DFT results

When the reaction CHCHC(CCH)CHC* → CHCC(CH)CHC* + CH* on Ru(10-15) is calculated with RPBE//rev-vdW-DF2 (remark: not checked against measurements), the energy change of the surface reaction, each species adsorbed on its own is 0.10 eV.
When the etch step F2(g) → F (on a further H) + F (on the site's neighbour Si), with the surface's Si-H parted, which frees HF (the first reaction of F2 near the Si-Si chain bond of (*Si)(*SiH)2SiF) on hydrogen-terminated silicon (110) with one Si-H bond per top-layer atom (1.25 nm² cell) is calculated with rev-vdW-DF2//r2SCAN+rVV10 (remark: not checked against measurements), the relative energy of the product (separated reactants = 0) is -6.65 eV.
When the elementary step *MoO((CH3)3CN) → *MoO + *(CH3)3CN on the (110) surface of molybdenum is calculated with RPBE//rev-vdW-DF2 (remark: this method puts whole depositions too far uphill; a ligand is bound by another atom than usual), the energy change of the surface reaction, each species adsorbed on its own is 0.08 eV.
We ran r2SCAN+rVV10//rev-vdW-DF2 on the reaction TiCpCl2* + AlH(CH3)2Cl* → Ti(CH3)CpCl2* + AlH(CH3)Cl* on Al-terminated γ-TiAl(110) (remark: this method puts whole depositions too far uphill; the energy of spin polarization is rev-vdW-DF2's; a bond is so stretched that an adsorbate may be little more than its pieces; the slab's lower magnetic state isn't used) and found that its energy change of the surface reaction, each species adsorbed on its own is 0.69 eV.
When SiCl4* dissociation to SiCl3* and Cl* on Mo/Si-terminated t-MoSi2(110) is calculated with r2SCAN+rVV10//rev-vdW-DF2 (remark: not checked against measurements), the energy change of the surface reaction, each species adsorbed on its own is -0.47 eV.
We ran optB88-vdW//rev-vdW-DF2 on the reaction cyclo[C(O)CCHCH2CCHCHCH2]* → cyclo[CCCH2CHCHCCH2CH]* + O* on Rh(211) (remark: not checked against measurements) and found that its energy change of the surface reaction, each species adsorbed on its own is -0.03 eV.
We ran r2SCAN+rVV10//rev-vdW-DF2 on the hydrogenation of iPr-amd by NH3 to HiPr-amd and NH2 on copper (111) (all species adsorbed) (HiPr-amd: N,N'-diisopropylacetamidine, iPr-amd: N,N'-diisopropylacetamidinate) (remark: not checked against measurements) and found that its energy change of the surface reaction, each species adsorbed on its own is 0.40 eV.
When the reaction O-SiH(NMe2)2* + O → O-Si(NMe2)2* + OH (hydrogen abstraction by a radical; following O-H* + SiH(NMe2)3 → O-SiH(NMe2)2* + HNMe2; the grafted Si is bonded to one O of the surface) on alpha-cristobalite SiO2 (101) surface, single silanol coverage 4.9 /nm² (1.63 nm² cell) is calculated with RPBE//r2SCAN+rVV10 (remark: not checked against measurements; other bonds change too), the E(separated products) − E(separated reactants) is -0.58 eV.